First-principles data

the aqueous cleavage of the Ta-O bond of TaO(OH)2-OTaO(OH)2 (a cluster model of Ta2O5) by HF (4 further explicit waters, etchant at 1 mol/L, a path on which the metal first binds the new group) was studied in LC-ωPBE-D3(BJ)/SMD//B3LYP-D4 (remark: this method missed its lab check; the vibrations don't confirm a saddle; the metal has fewer neighbors than in many solids, so may react far more easily than its film; the metal may hold too few waters; ωB97M-V's barriers on metals are below measured ones; forms with a further bridge, which can be much lower, were left out), where its effective activation Gibbs energy at 25 °C (maximum rise above the lowest preceding minimum, reactants included) equals 67.4 kJ mol⁻¹ and its log10 of the reaction rate per bond in 1/s from the Eyring equation at 25 °C with 1 M etchant equals 1.0.
Within r2SCAN-D4/SMD//B3LYP-D4, the Si–N bond-breaking reaction of Si(NHSiH3)2(NH2)-NHSiH3 (a cluster representing silicon nitride) with HF and HCl in water (3 further explicit waters, etchant at 1 mol/L, its parts already together, associative path) (remark: this method missed its lab check; ωB97M-V's Si-N barriers are far below those from measured etch rates) is found to have an effective activation Gibbs energy at 25 °C (maximum rise above the lowest preceding minimum, reactants included) of 27.3 kJ mol⁻¹ and a lg(k/s⁻¹) per bond from Eyring theory at 25 °C and c(preassociated etchant) = 1 mol/L of 8.0.
Within PBE0-D3(BJ)/SMD//B3LYP-D4, Si–O bond scission in Si(OSiH3)(OH)2-OSiH3, a molecular model of SiO2, via acidic hydrolysis with H3O⁺ in water (6 further explicit waters, etchant at 1 mol/L, associative path) (remark: this method missed its lab check; probably too high, as the hydronium must stay beside the bond) is found to have an effective activation Gibbs energy at 25 °C (maximum rise above the lowest preceding minimum, reactants included) of 81.6 kJ mol⁻¹ and a log10 of the reaction rate per bond in 1/s from the Eyring equation at 25 °C with 1 M etchant of -1.5.
Within ωB97M-V/C-PCM//B3LYP-D4, the aqueous cleavage of the Zn-O bond of Zn(OH)(H2O)2-OZn(OH)(H2O)2 (a cluster model of an oxide of In, Ga, Zn or Sn, such as IGZO or ITO) by HF with H3O⁺ (3 further explicit waters, etchant at 1 mol/L, its parts already together, a path on which the metal first binds the new group) (remark: this method missed its lab check; the metal has fewer neighbors than in many solids, so may react far more easily than its film; the metal may hold too few waters; ωB97M-V's barriers on metals are below measured ones; forms with a further bridge, which can be much lower, were left out) is found to have an effective activation Gibbs energy at 25 °C (maximum rise above the lowest preceding minimum, reactants included) of 34.7 kJ mol⁻¹ and a lg(k/s⁻¹) per bond from Eyring theory at 25 °C and c(preassociated etchant) = 1 mol/L of 6.7.
OH⁻-induced splitting of the B–O bond in the borosilicate glass model B(OH)2-OSi(OH)3 under aqueous conditions (1 further explicit water, etchant at 1 mol/L, associative path) was studied in DLPNO-CCSD(T)/CBS//B3LYP-D4 plus ωB97M-V/SMD solvation (remark: this method missed its lab check; with so few waters the barrier may be far off), where its effective activation Gibbs energy at 25 °C (maximum rise above the lowest preceding minimum, reactants included) equals 50.7 kJ mol⁻¹ and its log10 of the reaction rate per bond in 1/s from the Eyring equation at 25 °C with 1 M etchant equals 3.9.
Within r2SCAN-D4/SMD//B3LYP-D4, the aqueous oxidation of the Si-H bond of Si(OSiH3)2(SiH3)-H (a cluster model of silicon's native oxide) by peracetic acid with HF (3 further explicit waters, etchant at 1 mol/L, its parts already together, multistep oxidation) (remark: this method missed its lab check) is found to have an effective activation Gibbs energy at 25 °C (maximum rise above the lowest preceding minimum, reactants included) of 57.9 kJ mol⁻¹ and a lg(k/s⁻¹) per bond from Eyring theory at 25 °C and c(preassociated etchant) = 1 mol/L of 2.7.
Within LC-ωPBE-D3(BJ)/SMD//B3LYP-D4, Sc–N bond scission in ScCl2(H2O)-NHSc(OH)2(H2O), a molecular model of ScN, via acidic hydrolysis with H3O⁺ in water (3 further explicit waters, etchant at 1 mol/L, hydrolysis) (remark: this method missed its lab check; the metal has fewer neighbors than in many solids, so may react far more easily than its film; the metal may hold too few waters; ωB97M-V's barriers on metals are below measured ones; forms with a further bridge, which can be much lower, were left out) is found to have an effective activation Gibbs energy at 25 °C (maximum rise above the lowest preceding minimum, reactants included) of 66.3 kJ mol⁻¹ and a log10 of the reaction rate per bond in 1/s from the Eyring equation at 25 °C with 1 M etchant of 1.2.
Within PBE0-D3(BJ)/SMD//B3LYP-D4, the rupture of the Si–Si bond in Si(SiH3)2F-SiH3 (a cluster representing silicon) on acid hydrolysis with H3O⁺ in aqueous medium (3 further explicit waters, etchant at 1 mol/L, a second alternative to the lowest path found, associative path) (remark: this method missed its lab check; probably too high, as the hydronium must stay beside the bond) is found to have an effective activation Gibbs energy at 25 °C (maximum rise above the lowest preceding minimum, reactants included) of 169.4 kJ mol⁻¹.